Simulation summary

When scandium at the hafnium position adjacent to scandium at the hafnium position in monoclinic HfO<sub>2</sub> is calculated with HSE06 (remark: the host may rearrange around Sc_Hf–Sc_Hf(+2); the host may rearrange around Sc_Hf(+1)), the E<sub>b</sub> for (Sc<sub>Hf</sub>–Sc<sub>Hf</sub>)<sup>2+</sup> formed from Sc<sub>Hf</sub><sup>+</sup> + Sc<sub>Hf</sub><sup>+</sup> (positive if bound) is 1.36 eV.